DFT results

Compound	System	Method	Remark	XPS chemical shift ΔEb of the In 3d level relative to its mean in the defect-free film [eV]
amorphous InGaZnO4 (cooled at 3 K/ps)	In atom (neighbours O at 2.12, 2.12, 2.19 and 2.20 Å; H at 1.81 Å; nearest metal Zn at 3.21 Å; 1.81 Å from the defect) at an O vacancy holding two H (charge 0; as two H on metals; the missing O was bonded to 3 Ga; nearest metals Ga at 1.6 Å, Ga at 2.1 Å, Ga at 2.8 Å, Ga at 2.9 Å and Zn at 3.3 Å)	HSE06 ΔSCF on r2SCAN geometries	not checked against measurements; a learned potential made the glass; includes a lasting rearrangement of the glass	-0.18